| Crystal | Case | Theory | Remark | ΔE_seg (bulk Rh substitutional reference, negative = exothermic segregation) [eV] |
|---|---|---|---|---|
| Co at the Σ7 (321)[-111] symmetric tilt grain boundary in fcc Rh | substituting on the most compressed Rh site, one solute atom per 0.81 nm² | r²SCAN | this method missed its lab check | -0.07 |
| Cl at the Rh(111)/TiN(111) coincidence interface with Ti-terminated TiN | substituting on the most open Rh site, one solute atom per 1.00 nm², matched at 16:13 surface cells, rotated by 13.9°, TiN strained by -0.4% and -0.4% | r²SCAN | not checked against measurements; an idealized interface, with no sites tried inside the TiN | -0.65 |